First-principles data

| Formula | Symmetry | Functional | Result |
|---|---|---|---|
| CsCdScSe3 | P21/m | r²SCAN+rVV10 | electron effective mass along b 0.43 m_0; electron effective mass in a direction tilted 7 degrees from the a axis 1.9 m_0; effective electron mass at 7° to the ab-plane normal 11 m_0 |
| YAgSn2S4 | P2/m | DFT-r2SCAN | electron effective mass along b 0.24 m_0; electron effective mass at 17° from [101] 1.2 m_0; electron effective mass at 15° from [10−1] 6.8 m_0 |
| C18H34MnN4O14 | P-1 | r²SCAN+rVV10 | electron effective mass at 7° from [1−10] 3.9 m_0; electron effective mass at 20° from [110] 8.4 m_0 |
| TlGdCu2F8 | I422 | DFT-r2SCAN | electron effective mass in the ab plane 10 m_0; c-axis electron effective mass 4.3 m_0 |
| Li2CaZrCl8 | P-1 | r²SCAN+rVV10 | c-axis electron effective mass 1.3 m_0; electron effective mass m* along a direction tilted 14° from the reciprocal axis b* 4.2 m_0 |
| Na3PdCr2S6 | C2/m | DFT-r2SCAN | electron effective mass in a direction tilted 7 degrees from the a axis 2.2 m_0; electron effective mass along b 9.0 m_0; effective electron mass at 7° to the ab-plane normal 10 m_0 |
| BaZnO2 | R-3m | DFT-r2SCAN | electron effective mass in the ab plane 0.67 m_0; c-axis electron effective mass 0.52 m_0 |
| Na3Ca2NpS6 | C2/m | DFT-r2SCAN | electron effective mass at 15° from [101] 3.2 m_0; electron effective mass along b 3.3 m_0; electron effective mass at 15° from [10−1] 5.4 m_0 |
| LuZrF7 | P21 | DFT-r2SCAN | electron effective mass along b 2.8 m_0; electron effective mass along a 3.0 m_0 |
| GaF2 | C2/c | DFT-r2SCAN | electron mass in a direction 12° away from the perpendicular to the b–c plane 0.56 m_0; effective electron mass at 12° to the c direction 0.59 m_0; electron effective mass along b 0.60 m_0 |
| RbNp(PO4)2 | P-3 | DFT-r2SCAN | electron effective mass in the ab plane 17 m_0 |
| Li4PrEr3Te8 | R-3m | r²SCAN+rVV10 | electron effective mass in the ab plane 0.39 m_0; c-axis electron effective mass 0.54 m_0 |
| C15H14O2S | P-1 | r²SCAN+rVV10 | electron effective mass at 3° from [110] 2.8 m_0; electron effective mass at 7° from [011] 13 m_0 |
| Na2DyMoO4(PO4) | Ibca | DFT-r2SCAN | electron effective mass along a 2.6 m_0; c-axis electron effective mass 4.0 m_0; electron effective mass along b 47 m_0 |
| Ag2Cr3TaS8 | R-3m | DFT-r2SCAN | electron effective mass in the ab plane 0.34 m_0; c-axis electron effective mass 0.91 m_0 |
| PbCd2F8 | I-42m | DFT-r2SCAN | electron effective mass in the ab plane 0.41 m_0; c-axis electron effective mass 0.46 m_0 |
| LiAgSiF6 | P-31c | DFT-r2SCAN | electron effective mass in the ab plane 0.70 m_0; c-axis electron effective mass 0.61 m_0 |
| Al11O15N | P1 | DFT-r2SCAN | electron mass in a direction 30° away from the perpendicular to the b–c plane 0.39 m_0; effective electron mass at 48° to the c direction 0.41 m_0; effective electron mass along a direction 40° from [010] 0.41 m_0 |
| KSc(C2O4)2·2H2O | P6222 | r²SCAN+rVV10 | electron effective mass in the ab plane 4.0 m_0; c-axis electron effective mass 14 m_0 |
| K3ScGe2O7 | P63/mmc | DFT-r2SCAN | electron effective mass in the ab plane 0.60 m_0; c-axis electron effective mass 0.51 m_0 |
| LiScIn4S8 | R3m | DFT-r2SCAN | electron effective mass in the ab plane 0.20 m_0; c-axis electron effective mass 0.17 m_0 |
| Mg2CdZnSe4 | I-42m | r²SCAN+rVV10 | electron effective mass in the ab plane 0.17 m_0; c-axis electron effective mass 0.19 m_0 |
| ZnMn2F6 | P42/mnm | r²SCAN+U | electron effective mass in the ab plane 0.52 m_0; c-axis electron effective mass 0.49 m_0 |
| ZnZrO3 | R-3c | DFT-r2SCAN | electron effective mass in the ab plane 0.40 m_0; c-axis electron effective mass 0.90 m_0 |